Computed values

Calculations on Pb6S3Se2Te (P3m1) with r2SCAN (remark: without LO-TO splitting) yield a highest optical phonon frequency at Γ of 226 cm-1. Calculations on Al1 Ca1 Ni3 Zn1 (P2/m, monoclinic) with HISS yield an electronic density of states near the Fermi level (within about 0.2 eV) of 0.361 states/eV per atom, an arithmetic mean of the Voigt and Reuss shear moduli of 52.45 GPa, a Hill-averaged Young's modulus of 135.3 GPa, an isotropic Poisson ratio (VRH) of 0.290, an aggregate compressional wave velocity V_P of 5.546 km s⁻¹ and a transverse sound velocity v_t of the polycrystalline aggregate of 3.018 km s⁻¹.